Q: What does PBEsol on HSE06 geometries give for Be on C's site in 4H-SiC in P63mc (4H polytype, charge +3, spin 1/2, on the quasi-cubic site of C, about C1 symmetry, nucleus: C with 4 Si at 1.85 to 1.89 Å, 1.85 Å from the atom with the most spin)?
A: The carbon-13 contact hyperfine coupling is 15.4 MHz, the ¹³C anisotropic hyperfine parameter b (A∥ = a + 2b) is 3.71 MHz and the Voronoi spin population of the atom is 0.040 electrons.

Task: estimate the r2SCAN on HSE06 geometries result for interstitial C complexed with Al on a lattice site in diamond (C) (charge -2, spin 1/2, about Cs symmetry, nucleus: C with 3 C at 1.32 to 1.40 Å, part of the defect and with the most spin) (remark: in a test radical the isotropic part was over 25% off the all-electron value).
Answer: carbon-13 contact hyperfine coupling 128 MHz and ¹³C anisotropic hyperfine parameter b (A∥ = a + 2b) 79.7 MHz